* Me-amd* + HCOOH* → HMe-amd* + HCOO* on the Ru(0001) surface, HMe-amd: N,N'-dimethylacetamidine, Me-amd: N,N'-dimethylacetamidinate: harmonic transition-state theory on optB88-vdW//rev-vdW-DF2 (remark: the same calculation in rev-vdW-DF2 missed its lab check on barriers) log10 of the forward rate constant in s⁻¹ (200 °C, per site at unit coverages) 9.6, log10 of the forward rate constant in s⁻¹ (300 °C, per site at unit coverages) 9.9, log10 of the forward rate constant in s⁻¹ (400 °C, per site at unit coverages) 10.1, log10 of the backward rate constant in s⁻¹ (300 °C, per site at unit coverages) 5.9
* decomposition of chemisorbed or physisorbed SiHF to surface-bound SiF and H on Ni/Si-terminated NiSi(111): harmonic transition-state theory on RPBE//rev-vdW-DF2 (remark: the surface itself rearranges) log10 of the forward rate constant in s⁻¹ (200 °C) 8.5, log10 of the forward rate constant in s⁻¹ (300 °C) 9.2, log10 of the forward rate constant in s⁻¹ (400 °C) 9.8, log10 of the backward rate constant in s⁻¹ (300 °C, per site at unit coverages) 3.0